Simulation summary

* Nb3Te4 (#176), -3% uniaxial deformation along [1-100]: DFT-PBE density of states N(E) averaged over approximately E_F ± 0.4 eV 0.453 states/eV per atom, strain energy E_s 4.893 meV per atom, uniaxial stress (tension positive) -1.939 GPa